| crystal | theory | remark | Schottky barrier to the valence band [eV] |
|---|---|---|---|
| Sn3Pt gate electrode on a-HfO2 | r²SCAN with HSE06 band edges | a learned potential made the glass; doubtful | 3.597 |
| W3Ni on amorphous SiO2 | r²SCAN with HSE06 band edges | a learned potential made the glass; doubtful | 4.994 |
| CaSc gate electrode on a-HfO2 | r²SCAN with HSE06 band edges | a learned potential made the glass; doubtful | 4.554 |
| crystalline MoTiN2 on amorphous Al2O3 with 4.5 O/nm² between them | r²SCAN with HSE06 band edges | a learned potential made the glass; doubtful | 2.65 |